When B at the Σ11 (113)[1$\bar{1}$0] symmetric tilt grain boundary in fcc Ir (interstitial, 8.16 solute atoms per nm²) is calculated with r²SCAN, the nearest-neighbour B–Ir spacing (minimum) is 2.12 Å, the Bader charge of the B solute is 0.39 e and the normal expansion relative to the clean grain boundary is 0.38 Å.